cubic carbon (#227), Sb_C, charge 0, spin 1/2, about C3v symmetry, nucleus: C with 4 C at 1.54 to 1.55 Å, 4.37 Å from the atom with the most spin, mean of 3 alike by r2SCAN on HSE06 geometries (remark: the cell is far too small for this state; in a test radical the isotropic part was over 25% off the all-electron value) => isotropic HFCC for ¹³C 29.3 MHz, ¹³C anisotropic hyperfine parameter b (A∥ = a + 2b) 0.06 MHz